{"formula": "P-3m1 HfSe2(0001) on P41212 TeO2(110)", "xc": "r2SCAN+rVV10", "work of separation [J/m²]": 0.197, "shortest distance across [Å]": 3.40, "interface dipole [eV]": -0.104}
{"formula": "ZnGaTiN3", "sg": "Cc", "xc": "a fit to the RPA's screening (on r2SCAN's bands)", "inverse range of the screening [Å⁻¹]": 1.42}
{"formula": "film of tetragonal CrO₂(101) on hexagonal Ti₂AlC(0001)", "xc": "r2SCAN+rVV10", "shortest distance across [Å]": 1.88}
{"formula": "P42/nmc ZrO2(100) on P42/mnm GeO2(100)", "xc": "r2SCAN+rVV10", "work of separation [J/m²]": 0.580, "shortest distance across [Å]": 2.48, "interface dipole [eV]": 0.0373}
{"formula": "cubic BeSe(110) contacted by body-centered tetragonal In(110), fit 2", "xc": "r2SCAN+rVV10 with HSE06 band edges", "remark": "this method failed a lab check: a barrier's change between two metals on one substrate", "electron barrier [eV]": 1.66, "hole barrier [eV]": 1.68}
{"formula": "SiO₂(001) [P4₁2₁2]/tetragonal Zr₃GeO₈(001) interface", "xc": "r2SCAN+rVV10 with HSE06 band edges", "valence offset (film less substrate) [eV]": -0.857, "conduction offset (film less substrate) [eV]": 0.983}
{"formula": "film of WC-type MoP(0001) on rhombohedral Al₂O₃(0001), fit 2", "xc": "r2SCAN+rVV10", "shortest distance across [Å]": 2.45, "interface dipole [eV]": 0.709}
{"formula": "cubic RbF(100)/tetragonal MgSiAs₂(001) interface", "xc": "r2SCAN+rVV10 with HSE06 band edges", "valence offset (film less substrate) [eV]": -1.90, "conduction offset (film less substrate) [eV]": 4.09}
{"formula": "film of hexagonal InN(112̄0) on orthorhombic InGaN₂(100) [wurtzite (11-20)]", "xc": "r2SCAN+rVV10", "work of separation [J/m²]": 3.76, "shortest distance across [Å]": 1.95, "interface dipole [eV]": -0.862}
{"formula": "film of cubic BaF₂(110) on cubic CaO(100)", "xc": "r2SCAN+rVV10", "work of separation [J/m²]": 0.418, "shortest distance across [Å]": 2.59, "interface dipole [eV]": -0.429}
{"formula": "P63mc InN(11-20) on F-43m SiGe(110)", "xc": "r2SCAN+rVV10 with HSE06 band edges", "valence offset (film less substrate) [eV]": -1.58, "conduction offset (film less substrate) [eV]": -1.90}
{"formula": "P-3m1 Sc2C(0001) on Fm-3m LiF(100)", "xc": "r2SCAN+rVV10 with HSE06 band edges", "remark": "this method failed a lab check: a barrier's change between two metals on one substrate", "electron barrier [eV]": 3.67, "hole barrier [eV]": 8.18}